Calculations on monoclinic LiCmSiO4 [P2_1/c] with r2SCAN meta-GGA yield a net magnetic moment of 0.00 μB per formula unit. With r2SCAN+rVV10, we obtain for orthorhombic K2U2Se5 [Cmce] an average volume per atom of 28 Å^3/atom. Calculations on tetragonal Sr2Cu4Ga3Ge [P-4m2] with r2SCAN meta-GGA yield a reflectance at 450 nm of 60 %, a reflectance at 550 nm of 68 %, a reflectance at 633 nm of 74 % and a reflectance at 650 nm of 74 %. Calculations on triclinic C6N3S2F8 [P-1] with r2SCAN+rVV10 yield a carbon 2p occupation number per atom of 1.7, a band center ε_2p − E_VBM of occupied C states of -8.23 eV, a nitrogen 2p occupation number per atom of 3.3, a band center ε_2p − E_VBM of occupied N states of -4.99 eV, a sulfur 3p occupation number per atom of 3.5 and a band center ε_3p − E_VBM of occupied S states of -4.74 eV.